Simulation summary

formula	space group	system	functional	remark	result
K₆AlO₃	P1̄, no. 2	-	r²SCAN	-	total magnetic moment per atom 0.00 μB/atom
CuZn₂AlS₄	I4̄, no. 82	-	r²SCAN	-	heat of formation -0.98 eV per atom
Tc₃N	P3̄m1, no. 164	-	r²SCAN	-	heat of formation -0.18 eV per atom
Li2SnSe2Cl2	R-3m	gap: G0W0, wavelength: 193, period: 100, width: 30, height: 150	r2SCAN with the gap of G0W0 from r2SCAN, with independent particles	-	thin-film refractive index (n) at λ = 193 nm 1.88; imaginary part of the film's refractive index at 193 nm 1.32
RhVO4	I41md	-	r2SCAN+U	-	density 5.95 g/cm^3; formation energy with respect to competing phases 20 meV per atom
TmZr₆N₈	Fm3̄m, no. 225	-	r²SCAN	4f moments left out	total magnetic moment per atom 0.00 μB/atom
Ru₂ZrGe	Fm3̄m, no. 225	-	r²SCAN	-	volume 15.2 Å³ per atom
Sr4SiBi4	P-43n	-	r2SCAN+rVV10	-	density 6.22 g/cm^3; formation energy with respect to competing phases 52 meV per atom; cohesive energy 3.39 eV per atom
Sb₂Te₂S	R3m, no. 160	temperature: 300, bands: hse06, carriers: holes, doping: 19	strained cells' levels (r2SCAN, without spin-orbit coupling)	-	deformation potential constant for holes 3.9 eV
Be₃SiAs₂Te₂	P4̄m2, no. 115	-	HSE	-	computed minimum direct energy gap 1.34 eV
Co₄Sn₃Ge₃Te₆	R3̄, no. 148	temperature: 300	Boltzmann equation in PET-MAD, on a structure that the potential relaxed and DFT didn't	-	average phonon thermal conductivity at 300 K from Boltzmann transport with an ML potential 2.99 W/(m K); largest eigenvalue of the κl tensor at 300 K (MLIP + BTE) 3.38 W/(m K); κL along the lowest-κ direction at 300 K (MLIP, BTE) 2.80 W/(m K); κph anisotropy ratio (max/min, 300 K, MLFF + BTE) 1.21; direction-averaged LTC in the isotopically pure limit at 300 K (MLP-based phonon BTE) 3.05 W/(m K); average phonon linewidth-to-frequency ratio at 300 K from the Boltzmann transport equation with a machine-learned interatomic potential 0.84 %
Cs2Hf6O13	C2/m	temperature: 300	HSE	-	HSE06 BTE lattice thermal conductivity κL in the best-conducting direction at 300 K 6.78 W/(m K); average lattice thermal conductivity without isotope scattering at 300 K from the Boltzmann transport equation using HSE06 4.59 W/(m K); HSE06-BTE ratio of four-phonon to total scattering for heat-conducting modes at T = 300 K 6.0 %; phonon mean-free-path at a normalised accumulated thermal conductivity of 0.5 at 300 K (Peierls–Boltzmann equation, HSE06) 26.3 nm; lattice contribution to the a-axis thermal conductivity at 300 K (HSE06 + BTE) 2.70 W/(m K); b-axis lattice thermal conductivity at 300 K (HSE06, phonon BTE) 6.78 W/(m K)
CrThAsO₆	P3̄1c, no. 163	-	r2SCAN+U	-	largest atomic magnetic moment 2.41 μ_B; saturation magnetisation μ_0M_s 0.00 T; min(E_non-FM) − EFM -5 meV per magnetic atom
La₂MgPd₃Be₁₂	P6/mmm, no. 191	-	r²SCAN	-	density 5.27 g/cm^3; formation energy with respect to competing phases 137 meV per atom; cohesive energy 3.97 eV per atom; density of states at the Fermi level 0.45 per eV per atom
Rb₂YScS₄	R3̄m, no. 166	-	HSE	-	computed minimum direct energy gap 3.71 eV
Y₂ON	I4₁/amd, no. 141	-	r²SCAN	-	density 6.08 g/cm^3; formation energy with respect to competing phases 34 meV per atom; cohesive energy 6.55 eV per atom; density of states at the Fermi level 0.23 per eV per atom